DFT results

## HfC (space group I4/mmm, tetragonal), neutral missing hafnium atom (v_Hf), biaxially strained by +0.5% in the (001) plane, supercell of 32 atoms, hafnium-rich
DFT-PBEsol results
E_form: 9.54 eV

## HfTaNb₂C₄ (space group P4mm, tetragonal), neutral hafnium-on-tantalum antisite (Hf_Ta), 32-site supercell, all Δμ = 0 relative to the elemental phases
rVV10 results
remark: doubtful: it includes the strain energy of another functional's geometry
E_form: -0.79 eV

## wurtzite InN (space group P63mc), neutral N vacancy, 36-atom cell, In-rich
PET-OMat-S (machine-learned potential) results
E_form: 1.11 eV

## ordered Mg₀.₇₅Zn₀.₂₅O (space group Cmmm, orthorhombic), neutral missing zinc atom (v_Zn), 32-site supercell, all Δμ = 0 relative to the elemental phases
r2SCAN+D4 results
E_form: 5.96 eV

## spinel CdIn₂O₄, neutral missing cadmium atom (v_Cd), 28-site supercell, all Δμ = 0 relative to the elemental phases
DFT-PBEsol results
E_form: 5.85 eV

## rhombohedral Sb (space group R-3m, rhombohedral), neutral hydrogen interstitial defect (Hᵢ), 32-site supercell, all Δμ = 0 relative to the elemental phases
DFT-PBEsol results
E_form: 0.97 eV

## WMoSSe3 (space group P3m1), neutral S-on-W antisite, 24-atom cell, from the pure elements
MACE-MPA-0+D3(BJ) (machine-learned potential) results
E_form: 4.57 eV

## ordered W₀.₅Mo₀.₅Se₁.₅Te₀.₅ (space group P3m1, trigonal), neutral tungsten-on-tellurium antisite (W_Te) (next to 3 Mo), 36-site supercell, all Δμ = 0 relative to the elemental phases
rev-vdW-DF2 results
E_form: 4.46 eV

## ordered InP₀.₅As₀.₂₅Sb₀.₂₅ (space group R3m, rhombohedral), neutral antimony-on-indium antisite (Sb_In) (next to 1 P and 3 Sb), 32-site supercell, all Δμ = 0 relative to the elemental phases
DFT-PBEsol results
remark: doubtful
E_form: 1.30 eV

## CaMnSi (space group P4/nmm, tetragonal), neutral missing manganese atom (v_Mn), 24-site supercell, all Δμ = 0 relative to the elemental phases
SevenNet-0 (machine-learned potential) results
E_form: 0.94 eV

## ScTaReZn (space group F-43m, cubic), neutral zinc-on-scandium antisite (Zn_Sc), 32-site supercell, all Δμ = 0 relative to the elemental phases
MACE-MPA-0 (machine-learned potential) results
E_form: 1.08 eV

## β-Si₃N₄, neutral missing nitrogen atom (v_N) (site 2 of 2), 28-atom supercell, N-rich conditions
DFT-PBEsol results
remark: doubtful
E_form: 5.67 eV

## In₂GaP₃ (space group P3m1, trigonal), neutral missing indium atom (v_In) (site 2 of 2), 24-site supercell, all Δμ = 0 relative to the elemental phases
rSCAN results
remark: doubtful: it includes the strain energy of another functional's geometry
E_form: 4.36 eV

## Nb₂AlC MAX phase, neutral niobium-on-aluminum antisite (Nb_Al), 32-site supercell, all Δμ = 0 relative to the elemental phases
DFT (r2SCAN) results
remark: doubtful
E_form: 1.24 eV

## ordered Cd₀.₅Zn₀.₅S₀.₂₅Se₀.₇₅ (space group Pm, monoclinic), neutral sulfur self-interstitial (Sᵢ), 32-site supercell, all Δμ = 0 relative to the elemental phases
DFT (r2SCAN) results
E_form: 1.22 eV

## ordered AlSe₀.₇₅S₀.₂₅ (space group P3m1, trigonal), neutral missing aluminum atom (v_Al) (site 1 of 4), 32-site supercell, all Δμ = 0 relative to the elemental phases
PBE+D3 results
remark: doubtful: it includes the strain energy of another functional's geometry
E_form: 2.85 eV

## MgSiAs₂ (space group R-3m, rhombohedral), neutral lithium interstitial defect (Liᵢ), 52-site supercell, all Δμ = 0 relative to the elemental phases
DFT-PBEsol results
E_form: -0.10 eV

## HfTiO4 (space group C2/m), neutral Hf vacancy, 36-atom cell, from the pure elements
DFT-PBEsol results
remark: doubtful
E_form: 15.53 eV

## AuCdSb (space group F-43m), neutral Sb vacancy, 24-atom cell, from the pure elements
DFT-PBEsol results
E_form: 1.04 eV

## Sn₄Ge₂SeTe₅ (space group P3m1, trigonal), neutral germanium-on-tellurium antisite (Ge_Te) (site 1 of 5), 36-site supercell, all Δμ = 0 relative to the elemental phases
DFT-PBE results
E_form: 1.53 eV

## Hf₂CSn MAX phase (space group P6₃/mmc, hexagonal), neutral missing tin atom (v_Sn), 32-site supercell, all Δμ = 0 relative to the elemental phases
SevenNet-0 (machine-learned potential) results
E_form: 1.44 eV

## ordered Cd₀.₇₅Mg₀.₂₅Se (space group R-3m, rhombohedral), neutral missing cadmium atom (v_Cd) (site 1 of 2), 32-site supercell, all Δμ = 0 relative to the elemental phases
DFT-PBEsol results
E_form: 2.30 eV

## GeSb₂Te₄ (space group R3m, rhombohedral), neutral antimony-on-germanium antisite (Sb_Ge), 28-site supercell, all Δμ = 0 relative to the elemental phases
DFT-PBE results
remark: doubtful: it includes the strain energy of another functional's geometry
E_form: 0.43 eV

## GaAlAsSb (space group Pm), neutral Al-on-As antisite (site 1 of 4), 32-atom cell, from the pure elements
DFT-PBEsol results
E_form: 2.57 eV

## SiGe₂N₄ (space group P2₁/m, monoclinic), neutral missing silicon atom (v_Si), 28-site supercell, all Δμ = 0 relative to the elemental phases
DFT-PBE results
remark: doubtful: it includes the strain energy of another functional's geometry
E_form: 10.84 eV

## ordered Mg₀.₂₅Zn₀.₇₅O (space group Pmm2, orthorhombic), neutral zinc-on-magnesium antisite (Zn_Mg), 32-site supercell, all Δμ = 0 relative to the elemental phases
DFT-PBE results
E_form: 2.45 eV

## TaNbVN₃ (space group P3m1, trigonal), neutral niobium-on-vanadium antisite (Nb_V), 24-site supercell, all Δμ = 0 relative to the elemental phases
DFT (LDA) results
remark: doubtful
E_form: -0.11 eV

## BiSbSTe₂, neutral antimony-on-tellurium antisite (Sb_Te) (next to 2 Bi and 1 Sb) in a sheet, 20-site supercell, all Δμ = 0 relative to the elemental phases
DFT-PBEsol results
remark: doubtful
E_form: 1.33 eV

## ScTaS₆ (space group Pm, monoclinic), neutral missing scandium atom (v_Sc), 32-site supercell, all Δμ = 0 relative to the elemental phases
PET-OMat-S+D3(BJ) (machine-learned potential) results
E_form: 6.49 eV

## ordered ScGa₀.₅Al₀.₅O₃ (space group R3, rhombohedral), neutral missing aluminum atom (v_Al), 40-site supercell, all Δμ = 0 relative to the elemental phases
vdW-DF-C09 results
remark: doubtful: it includes the strain energy of another functional's geometry
E_form: 12.96 eV

## PdCu₃ (space group P4/mmm, tetragonal), neutral missing copper atom (v_Cu) (site 1 of 2), biaxially strained by -2% in the (001) plane, supercell of 32 atoms, palladium-rich
SevenNet-0 (machine-learned potential) results
E_form: 0.73 eV

## In2GaAlO6 (space group P-6m2), neutral Ga interstitial, 30-atom cell, from the pure elements
PET-OMat-S (machine-learned potential) results
E_form: 3.97 eV